{"compound": "Si3 Sn1", "space_group": "P-4m2, #115", "system": "neutral Si vacancy defect (Vac_{Si}) (next to 2 Si and 2 Sn), 32-atom cell, Si-rich", "method": "DFT-PBEsol", "formation energy [eV]": 1.6}
{"compound": "W2N3 (ditungsten trinitride)", "space_group": "Cm, #8", "system": "neutral W interstitial (W_{i}), 30-atom cell, W-rich", "method": "vdW-DF-cx", "remark": "doubtful: it includes the strain energy of another functional's geometry", "formation energy [eV]": 1.4}
{"compound": "C1 Hf8 N7", "space_group": "P2/m, #10", "system": "neutral N interstitial (N_{i}), 32-atom cell, from the pure elements", "method": "DFT-PBEsol", "formation energy [eV]": 2.4}
{"compound": "Hf6CuGa2", "space_group": "P-62m", "system": "neutral Ga-on-Hf antisite (14-fold site), 27-atom cell, from the pure elements", "method": "DFT-r2SCAN", "formation energy [eV]": -0.2}
{"compound": "Ga5As4Sb", "space_group": "I-4m2", "system": "neutral Sb-on-Ga antisite (site 2 of 3), 30-atom cell, from the pure elements", "method": "DFT-HSE06", "remark": "doubtful: it includes the strain energy of another functional's geometry", "formation energy [eV]": 2.9}
{"compound": "MnFe5CoNi", "space_group": "Immm", "system": "neutral H interstitial, 32-atom cell, from the pure elements", "method": "PET-OMat-S (machine-learned potential)", "formation energy [eV]": 0.3}
{"compound": "Al6 Co3 Rh1 Ru2", "space_group": "Pm, #6", "system": "neutral Co vacancy defect (Vac_{Co}) (site 1 of 3), 36-atom cell, from the pure elements", "method": "DFT-HSE06", "remark": "doubtful: it includes the strain energy of another functional's geometry", "formation energy [eV]": 1.4}
{"compound": "Te1 Ti3", "space_group": "Pm-3n, #223", "system": "neutral Te on the Ti site (Te_{Ti}), 32-atom cell, Ti-rich", "method": "DFT-PBEsol", "formation energy [eV]": 2.2}
{"compound": "Al7 Ti6", "space_group": "R-3m, #166", "system": "neutral Ti vacancy defect (Vac_{Ti}) (16-fold site), 52-atom cell, Ti-rich", "method": "DFT-PBEsol", "formation energy [eV]": 2.7}
{"compound": "Fe1 Mn1 Ni14", "space_group": "P4/mmm, #123", "system": "neutral Mn on the Ni site (Mn_{Ni}) (site 2 of 5), 32-atom cell, from the pure elements", "method": "MACE-MPA-0 (machine-learned potential)", "formation energy [eV]": -0.5}
{"compound": "Al1 Pt1 Y2", "space_group": "P4/mmm, #123", "system": "neutral Al vacancy defect (Vac_{Al}), 32-atom cell, from the pure elements", "method": "DFT-HSE06", "remark": "doubtful: it includes the strain energy of another functional's geometry", "formation energy [eV]": 1.2}
{"compound": "Al1 As5 Ga4", "space_group": "I-4m2, #119", "system": "neutral Ga on the Al site (Ga_{Al}), 50-atom cell, from the pure elements", "method": "PET-OMat-S (machine-learned potential)", "formation energy [eV]": 0.3}
{"compound": "K1 Na2 O3 P1 S1", "space_group": "Cm, #8", "system": "neutral O vacancy defect (Vac_{O}) (site 2 of 2), 32-atom cell, from the pure elements", "method": "DFT-PBEsol", "formation energy [eV]": 4.6}
{"compound": "Hf4 S9 Te1 Zr1", "space_group": "P3m1, #156", "system": "neutral Hf vacancy defect (Vac_{Hf}) (site 1 of 4), 45-atom cell, from the pure elements", "method": "HSE06+D3(BJ)", "remark": "doubtful: it includes the strain energy of another functional's geometry", "formation energy [eV]": 5.2}
{"compound": "Y2HfP3", "space_group": "I4/mmm", "system": "neutral Hf vacancy, 30-atom cell, from the pure elements", "method": "PET-OMAD-S (machine-learned potential)", "formation energy [eV]": 4.0}
{"compound": "Ca1 P1 S3", "system": "neutral S on the P site (S_{P}) in a sheet, 40-atom cell, from the pure elements", "method": "DFT-HSE06", "remark": "doubtful: it includes the strain energy of another functional's geometry", "formation energy [eV]": 3.5}
{"compound": "Si (elemental silicon)", "space_group": "P2221, #17", "system": "neutral single vacancy (Vac_{Si}) (site 5 of 7), 72-atom cell, from the pure elements", "method": "DFT-PBEsol", "formation energy [eV]": 3.3}
{"compound": "Ge4 Pt3 Ru1 Sr2", "space_group": "P-4m2, #115", "system": "neutral Pt interstitial (Pt_{i}), 30-atom cell, from the pure elements", "method": "DFT-HSE06", "remark": "doubtful: it includes the strain energy of another functional's geometry", "formation energy [eV]": 1.2}
{"compound": "Rh3 Sn2 Y1", "space_group": "P6mm, #183", "system": "neutral Rh vacancy defect (Vac_{Rh}), 36-atom cell, from the pure elements", "method": "DFT-r2SCAN", "formation energy [eV]": 1.6}
{"compound": "Cd3 S1 Te3 Zn1", "space_group": "Amm2, #38", "system": "neutral Te on the S site (Te_{S}), 32-atom cell, from the pure elements", "method": "DFT (LDA)", "remark": "doubtful: it includes the strain energy of another functional's geometry", "formation energy [eV]": -0.1}
{"compound": "Mo3 W1 Zr2", "space_group": "R-3m, #166", "system": "neutral W on the Mo site (W_{Mo}), 24-atom cell, from the pure elements", "method": "DFT-r2SCAN", "formation energy [eV]": 0.0}
{"compound": "ZnGaBi", "space_group": "F-43m", "system": "neutral Zn vacancy, 24-atom cell, from the pure elements", "method": "WC", "remark": "doubtful", "formation energy [eV]": 0.0}
{"compound": "Ga4 Pt3 Y1", "space_group": "P4/mmm, #123", "system": "neutral Y vacancy defect (Vac_{Y}), 32-atom cell, from the pure elements", "method": "MACE-MPA-0 (machine-learned potential)", "formation energy [eV]": 3.9}
{"compound": "Nb1 W4 Zr1", "space_group": "F-43m, #216", "system": "neutral Nb on the W site (Nb_{W}), 24-atom cell, from the pure elements", "method": "DFT-HSE06", "remark": "doubtful: it includes the strain energy of another functional's geometry", "formation energy [eV]": 0.0}
{"compound": "La1 Nb2 Ni9", "space_group": "C2/m, #12", "system": "neutral Nb vacancy defect (Vac_{Nb}), 36-atom cell, from the pure elements", "method": "DFT-r2SCAN", "formation energy [eV]": 2.0}
{"compound": "Nb4 Ru1", "space_group": "P-1, #2", "system": "neutral Nb vacancy defect (Vac_{Nb}) (next to 12 Nb and 2 Ru), 35-atom cell, Ru-rich", "method": "optB88-vdW", "remark": "doubtful: it includes the strain energy of another functional's geometry", "formation energy [eV]": 2.7}
{"compound": "La2Cu6P3", "space_group": "P31m", "system": "neutral La interstitial, 33-atom cell, from the pure elements", "method": "PET-MAD-S 1.6 (machine-learned potential)", "formation energy [eV]": 3.9}
{"compound": "Ag1 Pt2 S3", "space_group": "P-3m1, #164", "system": "neutral S on the Pt site (S_{Pt}) (6-fold site), 36-atom cell, from the pure elements", "method": "DFT-HSE06", "remark": "doubtful: it includes the strain energy of another functional's geometry", "formation energy [eV]": 3.0}
{"compound": "Pd6AuSn12", "space_group": "R-3", "system": "neutral Au-on-Sn antisite (4-fold site), 38-atom cell, from the pure elements", "method": "DFT-r2SCAN", "remark": "doubtful", "formation energy [eV]": 0.3}
{"compound": "Al5 Cu4 Ru1", "space_group": "Cm, #8", "system": "neutral Ru on the Al site (Ru_{Al}) (next to 5 Al, 5 Cu and 1 Ru), 30-atom cell, from the pure elements", "method": "DFT-HSE06", "remark": "doubtful: it includes the strain energy of another functional's geometry", "formation energy [eV]": 1.8}
{"compound": "Au1 Ba2 Sb1", "space_group": "P4/mmm, #123", "system": "neutral Au vacancy defect (Vac_{Au}), 32-atom cell, from the pure elements", "method": "DFT-r2SCAN", "formation energy [eV]": 0.7}
{"compound": "Mo2 S8 Sn1 V1", "space_group": "P3m1, #156", "system": "neutral Mo vacancy defect (Va_{Mo}) (site 1 of 2), 36-atom cell, from the pure elements", "method": "r2SCAN+rVV10", "formation energy [eV]": 6.0}